According to DFT (PBEsol), ilmenite-type zinc metatitanate has a computed E$_{g}$^dir of 3.091 eV. When it is measured, the band gap is 3.1 eV.
According to DFT (PBE), NaLiTa$_{2}$O$_{6}$ (space group No. 146) has a C$_{33}$ of 227.0 GPa, a C$_{44}$ of 65.86 GPa, a Poisson's ratio ν$_{H}$ in the Hill approximation of 0.222, a polycrystalline longitudinal sound velocity of 5.487 km/s, a transverse sound velocity v$_{t}$ of the polycrystalline aggregate of 3.280 km/s and a Θ$_{D}$ (elastic) of 477.8 K.
At the PET-OMAD-S (machine-learned potential) level, the (010) surface of HfMoAs4 (space group Cm) (10.1 Å film) shows an E$_{surf}$ of 1.55 J/m².
At the SevenNet-l3i5 (machine-learned potential) level, NaLiCu$_{2}$O$_{4}$ (space group No. 2) shows a mean atomic volume of 11.0 A^3/atom.
At the revPBE level, PbFCl-type SrFBr shows a computed E$_{g}$^dir of 5.324 eV.
According to DFT-LDA, the (11-20) surface of ScTlSe$_{2}$ (space group No. 166) (thickness t = 7.8 Å) (remark: doubtful: it includes the strain energy of another functional's geometry) has an E$_{surf}$ of 0.64 J/m².
At the DFT-LDA level, Al2PAs (space group R3m) shows a hole effective mass m$_{h}$* harmonically averaged over directions of 0.291 m_e.
At the PBE+D3(BJ) level, LaYO$_{2}$I$_{2}$ (space group No. 74) shows a total (electronic + ionic) dielectric constant of 13.8.
At the PBE0 level, neutral Vac$_\text{Mg}$ (next to 4 Te) in CdMg$_{3}$SeTe$_{3}$ (space group No. 25) (32-atom supercell) (remark: doubtful) shows a total spin magnetic moment of the cell of 2 Bohr magnetons.
At the SevenNet-0 (machine-learned potential) level, I$_\text{Se}$ (next to 3 Bi) in a sheet of Bi$_{3}$SbSe$_{3}$Te$_{3}$ (on 1 of 6 sublattice sites) shows an energy of substitution of -0.25 eV.
According to DFT-LDA, a neutral S vacancy (site 3 of 3) in Pb6S5Se (space group P2/m) (24-atom cell, from the pure elements) has a defect formation energy of 2.38 eV.
According to PBE+D3, Sb$_\text{S}$ (site 2 of 3) in Cd$_{5}$ZnS$_{5}$Se (space group No. 3) (on 1 of 10 sublattice sites) (remark: doubtful) has a total spin magnetic moment of the cell of 0.332 Bohr magnetons and a largest on-site spin moment of 0.082 Bohr magnetons.